{"formula": "Rh2CuGe", "sg": "Fm-3m", "xc": "HSE06", "remark": "doubtful: it includes the strain energy of another functional's geometry", "formation energy [eV per atom]": -0.56}
{"formula": "Zn2CdSrSi2", "sg": "P-3m1", "xc": "HSE06", "formation energy [eV per atom]": -0.11}
{"formula": "GeSnO4", "sg": "Cc", "xc": "PBEsol", "formation energy [eV per atom]": -1.48}
{"formula": "HgCd6Se3Te4", "sg": "R3m", "xc": "PBEsol", "formation energy [eV per atom]": -0.41}
{"formula": "Pd2LaB2C", "sg": "I4/mmm", "xc": "r2SCAN+SOC", "formation energy [eV per atom]": -0.60}
{"formula": "Ga2YLa", "sg": "Amm2", "xc": "HSE06", "remark": "doubtful: it includes the strain energy of another functional's geometry", "formation energy [eV per atom]": -0.73}
{"formula": "Lu3YO8", "sg": "Cm", "xc": "MACE-MPA-0 (machine-learned potential)", "formation energy [eV per atom]": -3.19}
{"formula": "IrBaGe3", "sg": "I4mm", "xc": "MACE-MPA-0 (machine-learned potential)", "formation energy [eV per atom]": -0.51}
{"formula": "RaBa5As3I3", "sg": "Cm", "xc": "PBEsol", "formation energy [eV per atom]": -1.54}
{"formula": "Sn2Ca6NF", "sg": "Fm-3m", "xc": "r²SCAN", "formation energy [eV per atom]": -1.44}
{"formula": "Cu2Ru4NbTa", "sg": "I4/mmm", "xc": "r²SCAN", "formation energy [eV per atom]": -0.13}
{"formula": "TaScBa2O6", "sg": "P4/mmm", "xc": "r²SCAN", "formation energy [eV per atom]": -3.51}
{"formula": "BiInRb2IBr5", "sg": "P1", "xc": "PBEsol", "formation energy [eV per atom]": -1.24}
{"formula": "Zr4BiAs3Se4", "sg": "Cm", "xc": "OFR2", "remark": "doubtful: it includes the strain energy of another functional's geometry", "formation energy [eV per atom]": -1.13}
{"formula": "RbLiHfF6", "sg": "P312", "xc": "SCAN+rVV10", "formation energy [eV per atom]": -3.74}
{"formula": "CuIrRuNb", "sg": "Pmmm", "xc": "PBEsol", "formation energy [eV per atom]": -0.23}
{"formula": "Mg4ZnSn", "sg": "P4/mmm", "xc": "rVV10", "formation energy [eV per atom]": -0.05}
{"formula": "Zn2Pt2ZrSr", "sg": "P-3m1", "xc": "r2SCAN+SOC", "formation energy [eV per atom]": -0.79}
{"formula": "Ca2Zn4S2TeSe3", "sg": "C2", "xc": "SevenNet-l3i5+D3(BJ) (machine-learned potential)", "formation energy [eV per atom]": -0.99}
{"formula": "CdHf2N", "sg": "Cmcm", "xc": "r²SCAN", "formation energy [eV per atom]": -1.01}
{"formula": "Ti3Zn", "sg": "Pm-3n", "xc": "r2SCAN+D3(BJ)-ATM", "formation energy [eV per atom]": -0.14}
{"formula": "Sn4ScZrY2", "sg": "Cm", "xc": "r2SCAN+SOC", "formation energy [eV per atom]": -0.71}
{"formula": "Be2SiGeP3Sb", "sg": "P1", "xc": "PBEsol", "formation energy [eV per atom]": -0.19}
{"formula": "Mo9TiTa2", "sg": "Immm", "xc": "HSE06", "formation energy [eV per atom]": -0.11}
{"formula": "RhScTe", "sg": "F-43m", "xc": "RPA@r2SCAN", "formation energy [eV per atom]": -1.14}
{"formula": "Pt3Ti2Ca", "sg": "P4/mmm", "xc": "LDA", "remark": "doubtful: it includes the strain energy of another functional's geometry", "formation energy [eV per atom]": -0.87}
{"formula": "ScRb3Br6", "sg": "R-3", "xc": "r²SCAN", "formation energy [eV per atom]": -2.12}
{"formula": "MoHf2N", "sg": "Immm", "xc": "SevenNet-l3i5 (machine-learned potential)", "formation energy [eV per atom]": -0.72}
{"formula": "half-Heusler HfCoBi", "sg": "F-43m", "xc": "LDA", "formation energy [eV per atom]": -0.50}
{"formula": "CsFrAt2", "sg": "P4/mmm", "xc": "PET-MAD-S 1.6 (machine-learned potential)", "formation energy [eV per atom]": -1.67}
{"formula": "PbAl3Hf8", "sg": "P422", "xc": "r²SCAN", "formation energy [eV per atom]": -0.27}
{"formula": "Ni7Co", "sg": "Fm-3m", "xc": "r²SCAN", "formation energy [eV per atom]": 0.00}